DFT results

Calculations on monoclinic Mo₂Re₂S₅Se₃ (Pm) with r2SCAN+rVV10 (remark: doubtful: it includes the strain energy of another functional's geometry) yield a mixing energy relative to Mo₄S₅Se₃ and Re₄S₅Se₃ in the Pm structure of 42.92 meV per atom.